| formula | space group | system | theory | remark | result | experiment |
|---|---|---|---|---|---|---|
| titanium trisulfide | P21/m, monoclinic | - | HSE06+D3 | - | calculated band gap 1.05 eV | band gap 1.3 eV |
| ordered Hg0.2Zn0.8Te | R3m, rhombohedral | uniaxial strain ε = +3% along [1-100] | MACE-MPA-0 (machine-learned potential) | without LO-TO splitting | highest zone-center phonon 177 cm⁻¹ | - |